Computed values

According to PBE, M'-type lutetium tantalate (remark: doubtful: it includes the strain energy of another functional's geometry) has an energy relative to the P-4m2 structure of -198.6 meV/atom.
According to RPBE, ordered Hf0.5Ti0.5O2 (P21/c) (remark: doubtful: it includes the strain energy of another functional's geometry) has an energy relative to the P-4m2 structure of -106.3 meV/atom.
At the PET-OMAD-S (machine-learned potential) level, ordered Hf0.5Zr0.5S2 (P21/c) shows an energy relative to the P-4m2 structure of -117.1 meV/atom.
According to r2SCAN, ScTaO4 (scandium tantalate) (C2/c) has an energy relative to the P-4m2 structure of -94.80 meV/atom.
According to bond-order (force field), ordered Cd0.5Zn0.5Te (P3m1) has an energy relative to the P-4m2 structure of 11.86 meV/atom.
At the PBE level, M'-yttrium tantalate shows an energy relative to the P-4m2 structure of -234.6 meV/atom.
According to PBE, CdZnO2 (R-3m) has an energy relative to the P-4m2 structure of 77.78 meV/atom.
According to WC, AlTaO4 (P2/c) (remark: doubtful: it includes the strain energy of another functional's geometry) has an energy relative to the P-4m2 structure of -181.1 meV/atom.
At the PBE level, HfSnO4 (I41/a) shows an energy relative to the P-4m2 structure of -16.28 meV/atom.
At the PBE level, ordered Hf0.5Zr0.5O2 (P21/c) (remark: doubtful: it includes the strain energy of another functional's geometry) shows an energy relative to the P-4m2 structure of -0.47 meV/atom.
At the PET-OMat-S+D3(BJ) (machine-learned potential) level, Zn2SeTe (R3m) shows an energy relative to the P-4m2 structure of 5.69 meV/atom.
At the PET-OMat-S+D3(BJ) (machine-learned potential) level, ordered HgSe0.5Te0.5 (R3m) shows an energy relative to the P-4m2 structure of 4.75 meV/atom.
At the bond-order (force field) level, Cd2SeTe (R3m) shows an energy relative to the P-4m2 structure of 8.98 meV/atom.
At the WC level, ordered Hf0.5Zr0.5Se2 (Cmmm) (remark: doubtful: it includes the strain energy of another functional's geometry) shows an energy relative to the P-4m2 structure of -110.1 meV/atom.
At the PBEsol level, CdZnSe2 (P3m1) shows an energy relative to the P-4m2 structure of 14.11 meV/atom.